MoPt5 in P-62m by EAM (force field) -> lowest optical phonon frequency at Γ (imaginary shown as negative) 58.80 cm⁻¹
La3Ni2N6 in I4/mmm, at 6 GPa by MS-B86bl (remark: doubtful: the average over energy may be far from the value at the Fermi level itself, and can even change the other way) -> density of electronic states g(E) within roughly 0.4 eV on either side of the Fermi level 0.503 states/eV per atom
rhombohedral BiFeO3 in R3c by PBEsol (remark: doubtful) -> electron effective mass 4.48 m_0
CSe2 in P42/mnm, at 2 GPa by LDA -> average volume per atom 23 A^3/atom